Q: What does DFT (r2SCAN) give for the (10-11) surface plane of CuEuAs [P63/mmc] (a half layer of Eu termination above Cu)?
A: The mean of the two principal surface stresses (tension positive) is -0.1 N/m.

Task: estimate the DFT (r2SCAN) result for the (0001) surface plane of Ni3Sn-type Al3La (Al3La termination above Al3La).
Answer: mean of the two principal surface stresses (tension positive) 0.6 N/m

Q: What does DFT (r2SCAN) give for the (14-50) surface plane of Y6SbO12 [R-3] (2 O termination above Y6SbO8)?
A: The mean of the two principal surface stresses (tension positive) is 1.1 N/m.

Task: estimate the r2SCAN+U result for the (11-4) surface plane of V2FeAg3O8 [C2/c] (O termination above O and O).
Answer: mean of the two principal surface stresses (tension positive) 0.7 N/m

Q: What does DFT (r2SCAN) give for the (100) surface plane of InCa2LiGe2 [Pnma] (Li (out of LiCa) termination above Ca (out of LiCa) and CaIn)?
A: The mean of the two principal surface stresses (tension positive) is 0.4 N/m.

Task: estimate the r2SCAN+rVV10 result for the (001) surface plane of Ruddlesden-Popper CdRb2Cl4 (Cl termination above Rb).
Answer: mean of the two principal surface stresses (tension positive) 0.1 N/m

Q: What does r2SCAN+rVV10 give for the (11-20) surface of GaAlSb2 [R3m] (ending in GaAlSb2 over GaAlSb2)?
A: The mean of the two principal surface stresses (tension positive) is 0.5 N/m.

Q: What does r2SCAN+rVV10 give for the (110) surface plane of Sb2TeSe5 [Cmcm] (2 Se termination above Sb2Te)?
A: The mean of the two principal surface stresses (tension positive) is -0.1 N/m.